First-principles data

Q: What does HSE06 give for HfSnPt$_2$S$_8$ [C2/m, #12] (remark: doubtful: it includes the strain energy of another functional's geometry)?
A: The total energy with respect to the C2/m configuration with 67% unlike-atom pairs is 2.748 meV per atom.

Q: What does PBEsol give for HfSiGe$_2$O$_8$ [P$\bar{1}$, #2] (P-1 order with 67% unlike pairs)?
A: The total energy with respect to the C2/m configuration with 67% unlike-atom pairs is 19.32 meV per atom.

Task: estimate the LAK result for FrAgCu$_2$S$_2$ [C2/c, #15] (P-1 order) (remark: doubtful: it includes the strain energy of another functional's geometry).
Answer: total energy with respect to the C2/m configuration with 67% unlike-atom pairs 0.686 meV per atom

Q: What does HSE06 give for Ba$_3$Cu$_6$SiGe$_2$ [C2/c, #15] (remark: doubtful: it includes the strain energy of another functional's geometry)?
A: The total energy with respect to the C2/m configuration with 67% unlike-atom pairs is -0.182 meV per atom.